Simulation summary

Crystal  System  Functional  Result
gallium nitride (GaN)  Sc$_{\mathrm{Ga}}$-Cd$_{\mathrm{Ga}}$ associate, charge 0, spin 1/2, about Cs symmetry, nucleus: Ga with 4 N at 1.93 to 1.95 Å, 1.95 Å from the atom with the most spin, mean of 2 alike  HSE06  C$_Q$(⁶⁹Ga) 14.6 MHz; asymmetry of the EFG tensor 0.09; Voronoi atomic spin population ρ -0.006 electrons; s-orbital spin population in the atom's PAW sphere -0.005 electrons; N$_p$↑ − N$_p$↓ in the atom's PAW sphere -0.009 electrons; integrated d spin density inside the atomic PAW sphere 0.007 electrons
beta-Ga$_2$O$_3$  N$_{\mathrm{O}}$-Li$_{\mathrm{Ga}}$ associate, charge +2, spin 1/2, on the Ga site with 4 O at a mean 1.84 Å and the O site with 3 Ga at a mean 1.87 Å, about C1 symmetry, nucleus: Ga with 4 O at 1.83 to 1.88 Å, 5.49 Å from the atom with the most spin  HSE06  C$_Q$(⁶⁹Ga) 14.6 MHz; asymmetry of the EFG tensor 0.36; Voronoi atomic spin population ρ 0.001 electrons; N$_p$↑ − N$_p$↓ in the atom's PAW sphere 0.001 electrons